Computed values

Crystal; Space group; System; Theory; S (300 K, doping 1e+18 cm⁻³) [μV/K]; S (300 K, doping 1e+19 cm⁻³) [μV/K]; S (300 K, doping 1e+20 cm⁻³) [μV/K]; S (300 K, doping 1e+21 cm⁻³) [μV/K]
Cs₂(N₃)Br; P4/mbm; p-type transport; HSE06 with spin–orbit coupling; 664; 466; 267; 80